Calculated properties

Within rev-vdW-DF2, Ge-site Al in Ge2As2Te5 in #164 (1 in 8) (remark: doubtful) is found to have a substitution energy E_sub of -0.3 eV.
Within SevenNet-l3i5 (machine-learned potential), C-site S in Zr3CN in #161 (1 in 6) is found to have a substitution energy E_sub of -1.0 eV.
Si-site Al (site 2 of 2) in 4H-SiC (1 in 16) was studied in PBE+D3 (remark: doubtful: it includes the strain energy of another functional's geometry), where its substitution energy E_sub equals 1.7 eV.
Within PBE+D3(BJ), In substituting for Sn (site 1 of 3) in Sn3Ge5 in P3m1 (1 in 12) is found to have a substitution energy E_sub of 0.3 eV.
Si-site Sb in Ge7Si in #31 (1 in 4) was studied in r2SCAN+rVV10, where its substitution energy E_sub equals 0.8 eV.
Pb substituting for In (next to 1 In and 3 Te) in In3GaTe2Se2 in P3m1 (1 in 12) was studied in PBE+D3(BJ), where its substitution energy E_sub equals 1.0 eV.
Within DFT (r2SCAN), W substituting for Nb in Ti2NbN3 in I4/mmm (1 in 5) is found to have a substitution energy E_sub of 2.3 eV.
Al-site In (next to 3 As and 1 Sb) in GaAl4As3Sb2 in #8 (1 in 12) was studied in DFT (PBEsol), where its substitution energy E_sub equals 0.3 eV.
Si-site Sb (site 1 of 4) in TiTaSi4 in #5 (1 in 20) was studied in DFT (r2SCAN), where its substitution energy E_sub equals 2.3 eV.
Si-site Nb in stishovite (SiO2) (1 in 8) was studied in DFT (PBE) (remark: doubtful: it includes the strain energy of another functional's geometry), where its substitution energy E_sub equals 2.3 eV.
O substituting for N (site 2 of 6) in InGaN2 in P3m1 (1 in 18) was studied in DFT (PBE), where its substitution energy E_sub equals -2.4 eV.
Within RPBE, Cu substituting for Zr in ZrO2 in P42/nmc (1 in 8) (remark: doubtful: it includes the strain energy of another functional's geometry) is found to have a substitution energy E_sub of 11.3 eV.
Cl-site Te (site 2 of 2) in Mg4AsCl5 in #157 (1 in 15) was studied in PBE+D3(BJ) (remark: doubtful: it includes the strain energy of another functional's geometry), where its substitution energy E_sub equals 3.3 eV.
Si-site Ga (site 3 of 4) in Ge2Si in #156 (1 in 12) was studied in DFT (PBEsol), where its substitution energy E_sub equals 0.1 eV.
Within DFT-LDA, S-site N (site 3 of 5) in Cd4HgS5 in #8 (1 in 15) (remark: doubtful: it includes the strain energy of another functional's geometry) is found to have a substitution energy E_sub of 3.3 eV.
Within rev-vdW-DF2, V substituting for Zr in ZrWSe2Te2 in P3m1 (1 in 4) is found to have a substitution energy E_sub of 1.3 eV.
Within DFT (PBE), Sc substituting for Ti in Sr2ZrTiO6 in I4/m (1 in 4) is found to have a substitution energy E_sub of 1.7 eV.
Within PET-OMat-S (machine-learned potential), Ga-site Si (site 4 of 7) in Ga7As3PSb3 in #1 (1 in 14) is found to have a substitution energy E_sub of 0.9 eV.
Within DFT-LDA, Cu-site Au (next to 6 Al and 4 Co) in CoCuAl2 in #65 (1 in 9) is found to have a substitution energy E_sub of 0.1 eV.
S-site Sb (site 3 of 5) in Zn6S5Se in #156 (1 in 20) was studied in PBE+D3 (remark: doubtful: it includes the strain energy of another functional's geometry), where its substitution energy E_sub equals 3.4 eV.
Within MACE-MPA-0 (machine-learned potential), Bi substituting for Te in zinc-blende CdTe in F-43m (1 in 16) is found to have a substitution energy E_sub of 1.3 eV.
Within PBE+D3(BJ), S-site As (site 1 of 2) in WSeS in #187 (1 in 12) is found to have a substitution energy E_sub of 2.1 eV.
Zn substituting for Al (site 1 of 6) in Ta2NbWAl12 in Pmmm (1 in 24) was studied in r2SCAN+SOC (remark: doubtful: it includes the strain energy of another functional's geometry), where its substitution energy E_sub equals -0.1 eV.
Mo-site Ta in WMo2 in #139 (1 in 18) was studied in DFT (PBEsol), where its substitution energy E_sub equals -0.4 eV.